formula, case, functional, remark, "mean ICOHP of the intact Ti–O back bonds before modification, for surface Ti bonded to 1 Br of the added atoms [eV]", final-state average ICOHP of the unbroken back bonds to O of surface Ti atoms having 1 added Br neighbors [eV]
"a rearranged form of hydroxylated tetragonal SrTiO3(001), SrO-ended, with OH that bridge two Sr and lattice OH, after replacing 5.0 OH per nm² by Br", 1.21 nm² cell, r2SCAN+rVV10, "a rebuilt layer, which a real surface needn't reach; from a provisional projection", -4.83, -5.06